First-principles data

| formula | theory | remark | result |
|---|---|---|---|
| F-43m ZnS(110) on I-42d CuAlSe2(110) | r2SCAN+rVV10 | this method missed its lab check | band offset CBM(ZnS) − CBM(CuAlSe₂) -0.09 eV |
| rhombohedral LaAlO₃(01-12) on trigonal CaCd₂As₂(0001) | r2SCAN+rVV10 | - | minimum interfacial distance 2.15 Å |
| 6H-SiC(0001)/ScZn₁₂ interface | r2SCAN with HSE06 band edges | this method failed its lab check | n-type SBH 1.34 eV; p-type SBH 1.57 eV |
| trigonal ZrS₂(0001)/tetragonal MgGeP₂(110) heterojunction | r2SCAN+rVV10 with HSE06 band edges | - | band offset VBM(ZrS₂) − VBM(MgGeP₂) -0.90 eV; band offset CBM(ZrS₂) − CBM(MgGeP₂) -1.31 eV |